Simulation summary

Task: estimate the DFT-PBEsol result for Ti6Zn7 [R-3m].
Answer: heat of formation -0.21 eV per atom

Task: estimate the PET-OMat-S (machine-learned potential) result for ScAg₃Zn₈ [No. 156].
Answer: heat of formation -0.14 eV per atom

Q: What does DFT (LDA) give for NpPd₂Ge₂ [No. 139]?
A: The heat of formation is -0.32 eV per atom.

Q: What does PET-MAD-S 1.6 (machine-learned potential) give for Ba10As3P3 [Amm2]?
A: The heat of formation is -1.22 eV per atom.